Relaxed structures from a DFT study of these cases:
- a 2-atom Al cluster on θ-TaN(0001), with a full layer of NH in the places of the next N
- a single Al adatom on θ-TaN(0001), with a full layer of NH in the places of the next N
- a 3-atom Al cluster on θ-TaN(0001), with a full layer of NH in the places of the next N
- a 4-atom Al cluster on θ-TaN(0001), with a full layer of NH in the places of the next N
- a 5-atom Al cluster on θ-TaN(0001), with a full layer of NH in the places of the next N
- a 6-atom Al cluster on θ-TaN(0001), with a full layer of NH in the places of the next N

They can include metastable forms and reference structures, such as a clean host or a free molecule. Learned potentials proposed many of the starting structures, and made any amorphous part.

A slab (Al6H12N48Ta48), relaxed in PBEsol with the first 36 atoms held:
114
Lattice="10.1499 0 0 -5.0749 8.79 0 0 0 29.4" pbc="T T F"
Ta 0 0 2
Ta 5.075 0 2
Ta 2.537 1.465 2
Ta 7.612 1.465 2
Ta 0 2.93 2
Ta 5.075 2.93 2
Ta -2.538 4.395 2
Ta 2.537 4.395 2
Ta 0 5.86 2
Ta 5.075 5.86 2
Ta -2.538 7.325 2
Ta 2.537 7.325 2
N 3.383 0 3.44
N 8.458 0 3.44
N 0.846 1.465 3.44
N 5.921 1.465 3.44
N -1.692 2.93 3.44
N 3.383 2.93 3.44
N 0.846 4.395 3.44
N 5.921 4.395 3.44
N -1.692 5.86 3.44
N 3.383 5.86 3.44
N -4.229 7.325 3.44
N 0.846 7.325 3.44
Ta 0 0 4.88
Ta 5.075 0 4.88
Ta 2.537 1.465 4.88
Ta 7.612 1.465 4.88
Ta 0 2.93 4.88
Ta 5.075 2.93 4.88
Ta -2.538 4.395 4.88
Ta 2.537 4.395 4.88
Ta 0 5.86 4.88
Ta 5.075 5.86 4.88
Ta -2.538 7.325 4.88
Ta 2.537 7.325 4.88
N 3.385 0 6.321
N 8.459 -0.001 6.322
N 0.845 1.464 6.321
N 5.92 1.465 6.324
N -1.691 2.927 6.317
N 3.383 2.931 6.322
N 0.847 4.395 6.322
N 5.917 4.395 6.317
N -1.69 5.862 6.316
N 3.382 5.86 6.322
N 0.846 7.327 6.321
N 5.92 7.325 6.322
Ta -2.538 4.394 7.738
Ta 5.077 0.002 7.761
Ta 2.538 1.465 7.755
Ta 7.613 1.463 7.755
Ta 0 2.928 7.753
Ta 5.073 2.931 7.757
Ta 2.536 4.395 7.76
Ta 0.002 5.862 7.752
Ta 5.072 5.859 7.755
Ta -2.536 7.327 7.751
Ta 2.536 7.325 7.758
Ta -5.075 8.789 7.758
N 3.387 0.005 9.187
N 0.851 1.461 9.189
N 5.921 1.465 9.194
N 3.381 2.931 9.194
N 8.458 2.927 9.169
N 0.848 4.393 9.188
N 5.917 4.394 9.172
N -1.689 5.859 9.165
N 3.377 5.864 9.194
N 0.846 7.331 9.195
N 5.915 7.326 9.184
N 3.383 8.785 9.195
Ta 5.09 0.03 10.641
Ta 2.544 1.465 10.595
Ta 7.62 1.454 10.628
Ta 0.009 2.919 10.618
Ta 5.064 2.932 10.63
Ta -2.538 4.395 10.552
Ta 2.503 4.395 10.64
Ta 0.006 5.862 10.615
Ta 5.065 5.864 10.626
Ta -2.539 7.333 10.609
Ta 2.532 7.33 10.602
Ta -5.057 8.76 10.634
N 8.492 0.04 11.988
N 0.82 1.459 11.961
N 5.963 1.538 11.979
N -1.713 2.971 12.003
N 3.41 2.987 11.998
N 0.752 4.389 11.99
N 5.974 4.4 12.022
N -1.717 5.811 11.95
N 3.392 5.837 11.969
N -4.179 7.245 11.991
N 0.75 7.322 12.03
N -1.664 8.739 11.979
H 5.657 1.022 12.818
H 1.38 1.519 12.824
H 1.411 4.415 12.789
H 3.19 6.348 12.841
H 1.378 7.232 12.841
H -4.497 7.832 12.784
H 3.074 0.363 12.861
H 3.19 2.482 12.866
H 3.105 8.405 12.87
Al 6.8 2.973 13.042
Al -0.8 1.546 13.132
Al -0.873 4.413 13.076
Al 4.305 4.483 13.127
Al -3.348 5.877 13.139
Al -0.957 7.178 13.086
H -2.445 4.483 14.016
H -0.321 5.669 14.118
H 6.404 2.479 14.507

A slab (Al6H12N48Ta48), relaxed in PBEsol with the first 36 atoms held:
114
Lattice="10.1499 0 0 -5.0749 8.79 0 0 0 29.4" pbc="T T F"
Ta 0 0 2
Ta 5.075 0 2
Ta 2.537 1.465 2
Ta 7.612 1.465 2
Ta 0 2.93 2
Ta 5.075 2.93 2
Ta -2.538 4.395 2
Ta 2.537 4.395 2
Ta 0 5.86 2
Ta 5.075 5.86 2
Ta -2.538 7.325 2
Ta 2.537 7.325 2
N 3.383 0 3.44
N 8.458 0 3.44
N 0.846 1.465 3.44
N 5.921 1.465 3.44
N -1.692 2.93 3.44
N 3.383 2.93 3.44
N 0.846 4.395 3.44
N 5.921 4.395 3.44
N -1.692 5.86 3.44
N 3.383 5.86 3.44
N -4.229 7.325 3.44
N 0.846 7.325 3.44
Ta 0 0 4.88
Ta 5.075 0 4.88
Ta 2.537 1.465 4.88
Ta 7.612 1.465 4.88
Ta 0 2.93 4.88
Ta 5.075 2.93 4.88
Ta -2.538 4.395 4.88
Ta 2.537 4.395 4.88
Ta 0 5.86 4.88
Ta 5.075 5.86 4.88
Ta -2.538 7.325 4.88
Ta 2.537 7.325 4.88
N 8.458 -0.001 6.321
N 0.845 1.465 6.321
N 5.923 1.462 6.316
N -1.69 2.93 6.322
N 3.379 2.93 6.316
N 0.845 4.395 6.321
N 5.923 4.399 6.316
N -1.692 5.861 6.321
N 3.382 5.861 6.322
N -4.229 7.325 6.321
N 0.846 7.325 6.321
N -1.693 8.789 6.322
Ta 5.075 2.93 7.735
Ta 0 0 7.756
Ta 2.534 1.465 7.755
Ta 7.614 1.463 7.755
Ta 0 2.93 7.759
Ta -2.536 4.397 7.755
Ta 2.534 4.395 7.755
Ta 0 5.86 7.756
Ta 5.076 5.863 7.755
Ta -2.538 7.325 7.759
Ta 2.537 7.325 7.759
Ta 0.001 8.787 7.755
N 0.843 1.462 9.192
N 5.925 1.457 9.164
N -1.685 2.93 9.188
N 3.374 2.93 9.164
N 0.843 4.398 9.192
N 5.925 4.403 9.164
N -1.688 5.861 9.192
N 3.38 5.866 9.188
N -4.23 7.329 9.192
N 0.844 7.321 9.192
N -1.695 8.784 9.188
N 3.387 8.789 9.192
Ta 5.075 2.93 10.521
Ta 0 0 10.604
Ta 2.537 1.442 10.629
Ta 7.632 1.476 10.629
Ta -0.017 2.93 10.63
Ta -2.518 4.384 10.629
Ta 2.537 4.417 10.629
Ta 0 5.86 10.604
Ta 5.055 5.872 10.629
Ta -2.529 7.34 10.632
Ta 2.546 7.31 10.63
Ta -0.02 8.779 10.629
N 5.901 1.499 11.901
N 3.422 2.93 11.901
N 5.901 4.361 11.902
N 8.406 0.003 11.986
N 3.422 0.068 12.026
N 0.874 1.507 11.985
N 8.381 2.93 12.025
N 0.875 4.351 11.986
N 3.421 5.794 12.025
N -1.743 5.856 11.986
N 5.942 7.279 11.986
N 0.868 7.371 11.985
H -0.904 2.93 12.623
H 2.989 6.542 12.623
H -2.084 8.11 12.626
H 5.592 2.014 12.8
H 4.024 2.92 12.8
H 5.6 3.837 12.799
H 8.944 0.053 12.864
H 0.648 1.014 12.862
H 0.649 4.843 12.864
H -1.204 5.802 12.863
H 0.555 6.929 12.862
H 5.627 7.719 12.864
Al 6.694 0.12 13.079
Al 1.831 2.927 13.079
Al 6.697 5.74 13.079
Al 3.931 0.95 13.783
Al 7.35 2.926 13.764
Al 3.934 4.898 13.763

A slab (Al6H12N48Ta48, net moment 4 μB), relaxed in r2SCAN+rVV10 with the first 36 atoms held:
114
Lattice="10.1499 0 0 -5.0749 8.79 0 0 0 29.4" pbc="T T F"
Ta 0 0 2
Ta 5.075 0 2
Ta 2.537 1.465 2
Ta 7.612 1.465 2
Ta 0 2.93 2
Ta 5.075 2.93 2
Ta -2.538 4.395 2
Ta 2.537 4.395 2
Ta 0 5.86 2
Ta 5.075 5.86 2
Ta -2.538 7.325 2
Ta 2.537 7.325 2
N 3.383 0 3.44
N 8.458 0 3.44
N 0.846 1.465 3.44
N 5.921 1.465 3.44
N -1.692 2.93 3.44
N 3.383 2.93 3.44
N 0.846 4.395 3.44
N 5.921 4.395 3.44
N -1.692 5.86 3.44
N 3.383 5.86 3.44
N -4.229 7.325 3.44
N 0.846 7.325 3.44
Ta 0 0 4.88
Ta 5.075 0 4.88
Ta 2.537 1.465 4.88
Ta 7.612 1.465 4.88
Ta 0 2.93 4.88
Ta 5.075 2.93 4.88
Ta -2.538 4.395 4.88
Ta 2.537 4.395 4.88
Ta 0 5.86 4.88
Ta 5.075 5.86 4.88
Ta -2.538 7.325 4.88
Ta 2.537 7.325 4.88
N 8.458 -0.001 6.329
N 0.845 1.465 6.329
N 5.923 1.462 6.323
N -1.69 2.93 6.33
N 3.379 2.93 6.323
N 0.845 4.395 6.329
N 5.923 4.398 6.323
N -1.692 5.861 6.329
N 3.382 5.861 6.33
N -4.229 7.326 6.329
N 0.846 7.324 6.329
N -1.693 8.789 6.33
Ta 5.075 2.93 7.748
Ta 0 0 7.768
Ta 2.535 1.465 7.766
Ta 7.614 1.463 7.766
Ta -0.001 2.93 7.77
Ta -2.536 4.397 7.766
Ta 2.535 4.395 7.766
Ta 0 5.86 7.768
Ta 5.076 5.862 7.766
Ta -2.538 7.325 7.77
Ta 2.538 7.325 7.77
Ta 0.001 8.787 7.766
N 0.841 1.462 9.212
N 5.924 1.458 9.183
N -1.685 2.93 9.206
N 3.375 2.93 9.183
N 0.841 4.398 9.212
N 5.924 4.402 9.183
N -1.687 5.862 9.212
N 3.38 5.865 9.206
N -4.23 7.33 9.212
N 0.845 7.32 9.212
N -1.695 8.785 9.206
N 3.387 8.788 9.212
Ta 5.075 2.93 10.545
Ta 0 0 10.629
Ta 0 5.86 10.629
Ta 2.537 1.441 10.652
Ta 7.632 1.477 10.652
Ta -0.019 2.93 10.655
Ta -2.518 4.383 10.652
Ta 2.537 4.418 10.652
Ta 5.054 5.872 10.652
Ta -2.528 7.341 10.655
Ta 2.547 7.309 10.655
Ta -0.021 8.778 10.652
N 5.908 1.487 11.933
N 3.408 2.93 11.933
N 5.908 4.373 11.933
N 8.397 0.002 12.024
N 0.878 1.516 12.024
N 0.878 4.343 12.024
N -1.753 5.858 12.024
N 5.949 7.271 12.024
N 0.874 7.379 12.024
N 3.428 0.079 12.073
N 8.367 2.93 12.073
N 3.428 5.781 12.073
H 2.997 6.524 12.65
H -2.077 8.125 12.65
H -0.924 2.93 12.651
H 5.606 2.01 12.811
H 4.012 2.931 12.809
H 5.606 3.85 12.811
H 8.95 0.051 12.879
H 0.645 1.013 12.879
H 0.644 4.846 12.879
H -1.2 5.81 12.879
H 0.558 6.923 12.879
H 5.631 7.726 12.879
Al 6.696 0.12 13.109
Al 1.83 2.93 13.11
Al 6.696 5.74 13.109
Al 3.932 0.95 13.826
Al 7.359 2.93 13.828
Al 3.933 4.911 13.827

A slab (Al6H12N48Ta48), relaxed in RPBE with the first 36 atoms held:
114
Lattice="10.1499 0 0 -5.0749 8.79 0 0 0 29.4" pbc="T T F"
Ta 0 0 2
Ta 5.075 0 2
Ta 2.537 1.465 2
Ta 7.612 1.465 2
Ta 0 2.93 2
Ta 5.075 2.93 2
Ta -2.538 4.395 2
Ta 2.537 4.395 2
Ta 0 5.86 2
Ta 5.075 5.86 2
Ta -2.538 7.325 2
Ta 2.537 7.325 2
N 3.383 0 3.44
N 8.458 0 3.44
N 0.846 1.465 3.44
N 5.921 1.465 3.44
N -1.692 2.93 3.44
N 3.383 2.93 3.44
N 0.846 4.395 3.44
N 5.921 4.395 3.44
N -1.692 5.86 3.44
N 3.383 5.86 3.44
N -4.229 7.325 3.44
N 0.846 7.325 3.44
Ta 0 0 4.88
Ta 5.075 0 4.88
Ta 2.537 1.465 4.88
Ta 7.612 1.465 4.88
Ta 0 2.93 4.88
Ta 5.075 2.93 4.88
Ta -2.538 4.395 4.88
Ta 2.537 4.395 4.88
Ta 0 5.86 4.88
Ta 5.075 5.86 4.88
Ta -2.538 7.325 4.88
Ta 2.537 7.325 4.88
N 0.845 1.466 6.349
N 5.923 1.461 6.344
N 3.379 2.93 6.344
N 0.845 4.395 6.349
N 5.923 4.399 6.344
N -1.692 5.861 6.349
N -4.229 7.325 6.349
N 0.846 7.325 6.349
N 3.383 8.789 6.349
N -1.69 2.93 6.351
N 3.382 5.862 6.351
N -1.693 8.789 6.351
Ta 0 0 7.811
Ta 2.534 1.464 7.81
Ta 7.614 1.463 7.81
Ta -0.001 2.93 7.814
Ta 5.075 2.93 7.788
Ta -2.536 4.397 7.81
Ta 2.534 4.396 7.81
Ta 0 5.86 7.811
Ta 5.076 5.863 7.81
Ta -2.538 7.325 7.814
Ta 2.537 7.325 7.814
Ta 0.001 8.787 7.81
N 5.925 1.457 9.244
N 3.374 2.93 9.244
N 5.925 4.403 9.244
N 0.842 1.462 9.276
N -1.685 2.93 9.273
N 0.842 4.398 9.276
N -1.688 5.861 9.276
N 3.379 5.866 9.273
N -4.23 7.329 9.276
N 0.845 7.321 9.276
N -1.695 8.784 9.273
N 3.387 8.788 9.276
Ta 5.075 2.93 10.618
Ta 0 0 10.71
Ta 2.536 1.44 10.741
Ta 7.634 1.477 10.741
Ta -0.019 2.93 10.745
Ta -2.516 4.383 10.741
Ta 2.536 4.42 10.741
Ta 0 5.86 10.71
Ta 5.053 5.873 10.741
Ta -2.528 7.341 10.745
Ta 2.547 7.309 10.745
Ta -0.021 8.777 10.741
N 5.903 1.496 12.029
N 3.419 2.93 12.029
N 5.902 4.364 12.029
N 8.402 0.003 12.138
N 0.875 1.513 12.139
N 0.876 4.348 12.138
N -1.748 5.858 12.139
N 5.947 7.275 12.139
N 0.872 7.375 12.139
N 3.433 0.085 12.187
N 8.359 2.93 12.186
N 3.433 5.774 12.186
H -0.937 2.93 12.776
H 3.006 6.514 12.775
H -2.07 8.133 12.773
H 5.598 2.021 12.904
H 4.026 2.929 12.904
H 5.599 3.837 12.903
H 8.961 0.055 12.994
H 0.642 1.003 12.995
H 0.642 4.858 12.994
H -1.19 5.804 12.995
H 0.547 6.917 12.995
H 5.621 7.732 12.995
Al 6.69 0.132 13.238
Al 1.843 2.93 13.238
Al 6.69 5.728 13.238
Al 3.953 0.986 14.01
Al 7.31 2.929 14.006
Al 3.957 4.867 14.006
